DFT results

* ordered ZrRhSb0.25As0.75 (P-43m): DFT-HSE06 elastic Debye temperature 363.9 K
* SrMgNiGa (R3m): DFT-PBEsol elastic Debye temperature 266.6 K
* ordered Mg0.5Zn0.5La (P4/mmm): DFT-PBEsol elastic Debye temperature 217.2 K
* MnFe3PdNi5 (Pmm2): SevenNet-l3i5 (machine-learned potential) elastic Debye temperature 382.2 K
* Si3CSn2 (Cm): DFT-PBEsol elastic Debye temperature 406.3 K
* Sn3Te2S2 (C2/m): DFT-PBEsol elastic Debye temperature 185.6 K
* TiRu4SiGe2 (Pmmm): DFT-PBEsol elastic Debye temperature 448.4 K
* MoRh2Zn (P4/mmm): DFT-PBEsol elastic Debye temperature 449.3 K
* Pt3AgCu4 (Pmm2): EAM (force field) elastic Debye temperature 235.1 K
* HfZrTi2As2 (Cmcm): DFT-PBEsol elastic Debye temperature 390.2 K
* MgHgPbSiP4 (I-4): DFT-r2SCAN elastic Debye temperature 287.8 K
* Mn2Fe4CoPd5 (Pmm2): PET-OMat-S (machine-learned potential) (remark: not the ground state) elastic Debye temperature 279.4 K
* ordered CdSiP1.5As0.5 (C2): DFT-r2SCAN elastic Debye temperature 366.9 K
* Ni6CuAgAl4 (I4/mmm): DFT-HSE06 elastic Debye temperature 429.6 K
* ZrNiZn3 (P2_1/m): DFT-PBEsol elastic Debye temperature 328.2 K
* TaW2Co12 (I4/m): PET-OMat-S (machine-learned potential) elastic Debye temperature 426.7 K
* Y4GeBiTe2 (P2/m): PET-MAD-S 1.6 (machine-learned potential) elastic Debye temperature 247.9 K
* Co5Ni4CuAg2 (Cm): MACE-MPA-0 (machine-learned potential) elastic Debye temperature 348.2 K
* BaPd5Ga2 (Immm): DFT-PBEsol elastic Debye temperature 272.8 K
* Ti2Co5Cu (I4/mmm): EAM (force field) elastic Debye temperature 379.4 K
* Co2AuAgSn4 (C2/m): DFT-r2SCAN elastic Debye temperature 261.6 K
* Mg2YPd (Cmcm): DFT-PBEsol elastic Debye temperature 297.9 K
* Au4Ag3In2 (C2/m): DFT-r2SCAN elastic Debye temperature 132.6 K
* Ti4TaFe5 (P4/mmm): DFT-PBEsol elastic Debye temperature 460.6 K
* Mg2PbGe3Sn2Se8 (C2/m): PET-OMat-S (machine-learned potential) elastic Debye temperature 255.2 K
* Co4PdPt3 (Cm): PET-OMat-S (machine-learned potential) elastic Debye temperature 310.4 K
* Al2NP (Cm): DFT-PBEsol elastic Debye temperature 659.0 K
* Y4Ga3Au (Cm): PET-OMAD-S (machine-learned potential) elastic Debye temperature 238.6 K
* MgCdZn2Te4 (P3m1): DFT-PBEsol elastic Debye temperature 186.5 K
* Pd3Se (Cmcm): DFT-PBEsol elastic Debye temperature 239.2 K
* Sb2ScAlO6 (R3m): DFT-PBEsol elastic Debye temperature 390.4 K
* ordered K2.5Rb0.5AuBr2 (C2): DFT-HSE06 elastic Debye temperature 135.4 K